Computed values

When AgCuZn₂Au₂Si₂Te₈ [P1] is calculated with perturbation theory (r2SCAN), the ion-clamped dielectric constant passed to AMSET is 10.9.